First-principles data

1. InSbSe2(10-14) slab in R-3m, no. 166: r2SCAN+rVV10 work function 4.01 eV